Calculated properties

r2SCAN predicts that hexagonal Y₃PdIn₂Al₃ in P6̄2m has an average atomic basin volume of yttrium from Bader analysis of 16.8 Å3, an average atomic basin volume of palladium from Bader analysis of 30.1 Å3, an average atomic basin volume of indium from Bader analysis of 32.9 Å3 and an average atomic basin volume of aluminum from Bader analysis of 17.0 Å3.

r2SCAN+rVV10 gives orthorhombic Rb₂Zn₃Se₄ in Ibam an average atomic basin volume of rubidium from Bader analysis of 27.5 Å3, an average atomic basin volume of zinc from Bader analysis of 14.4 Å3 and an average atomic basin volume of selenium from Bader analysis of 34.7 Å3.